DFT results

| crystal | symmetry | system | functional | remark | highest zone-center phonon [cm-1] |
|---|---|---|---|---|---|
| ReK2RbO4 | I-4 | pressurized to 15 GPa | r²SCAN | without LO-TO splitting | 923 |
| Al4Ti2Sc | I4/mmm | - | PBEsol | without LO-TO splitting | 390 |
| GaSrSi | Pmmm | - | MACE-MPA-0 (machine-learned potential) | without LO-TO splitting | 376 |
| Mo3WSe8 | P-6m2 | +1.5% strain along the [11-20] axis, no transverse cell relaxation | GFN1-xTB (tight binding) | doubtful: it relaxed to a cell whose proportions differ from the given one's by over 8%; without LO-TO splitting | 298 |
| TiRuHfSi2 | I-4m2 | - | HISS | without LO-TO splitting | 554 |
| CoNiZn2 | P4/mmm | - | PBEsol | without LO-TO splitting | 292 |
| AlGa3PSb3 | Amm2 | - | r²SCAN | without LO-TO splitting | 355 |
| B20 RuGe | - | - | SOGGA | without LO-TO splitting | 306 |